First-principles data

Q: What does HSE06 hybrid DFT give for Al on Hf's site next to N on O's site in HfO2 in Pca21 (in its lowest form at each charge) (remark: the supercell may bias an open shell's anisotropy; not checked against measurements)?
A: The ∂E^f/∂ε_biax, (001) plane, tensile ε > 0, q = +1, EF = VBM is -7 meV/% and the dE^f/dε under [100] uniaxial tension, charge state +1, EF = EV is -1 meV/%.